Simulation summary

| Compound | Case | Functional | Remark | Result |
|---|---|---|---|---|
| 6-atom Re cluster on bare CoSi2(111), ending in a Si-Co-Si trilayer | lowest flat-lying form | r²SCAN+rVV10 | the flat form isn't level | shortest Re-Re internuclear distance in the cluster 2.49 Å; shortest distance to a surface Si atom 2.38 Å; Q_Bader of the cluster -1.14 e; ms of the cluster (Hirshfeld, net) 0.0 Bohr magnetons; energy to detach the cluster from the support with its shape held frozen (positive if bound) 21.79 eV |
| Re_5 cluster on monolayer MoTe2 | lowest flat-lying form | r²SCAN+rVV10 | the flat form isn't level | shortest Re-Re internuclear distance in the cluster 2.27 Å; shortest distance to a surface Te atom 2.58 Å; Q_Bader of the cluster 0.46 e; ms of the cluster (Hirshfeld, net) 2.2 Bohr magnetons; energy to detach the cluster from the support with its shape held frozen (positive if bound) 4.72 eV |
| a 5-atom Re cluster on Co(0001) | lowest heaped or upright form | RPBE | - | shortest Re-Re internuclear distance in the cluster 2.48 Å; shortest distance to a surface Co atom 2.40 Å; Q_Bader of the cluster 0.23 e; ms of the cluster (Hirshfeld, net) 1.6 Bohr magnetons; energy to detach the cluster from the support with its shape held frozen (positive if bound) 11.12 eV |
| 3-atom Re cluster on the bare RuAl(110) surface | lowest flat-lying form | DFT-PBEsol | - | shortest Re-Re internuclear distance in the cluster 2.34 Å; shortest distance to a surface Ru atom 2.34 Å; Q_Bader of the cluster -0.79 e; ms of the cluster (Hirshfeld, net) 0.5 Bohr magnetons; energy to detach the cluster from the support with its shape held frozen (positive if bound) 13.36 eV |
| a 4-atom Re cluster on θ-TaN(0001), with a full layer of NH in the places of the next N | lowest flat-lying form | DFT-PBEsol | a lower flat form between the capping groups may have been missed; an idealized termination | shortest Re-Re internuclear distance in the cluster 2.23 Å; shortest distance to a surface H atom 2.48 Å; Q_Bader of the cluster -0.06 e; ms of the cluster (Hirshfeld, net) 0.0 Bohr magnetons; energy to detach the cluster from the support with its shape held frozen (positive if bound) 0.77 eV |
| Al(111)-supported Re5 cluster | lowest heaped or upright form | r²SCAN+rVV10 | the heaped form may be barely stable, or a saddle | shortest Re-Re internuclear distance in the cluster 2.35 Å; shortest distance to a surface Al atom 2.45 Å; ms of the cluster (Hirshfeld, net) 0.7 Bohr magnetons; energy to detach the cluster from the support with its shape held frozen (positive if bound) 13.09 eV |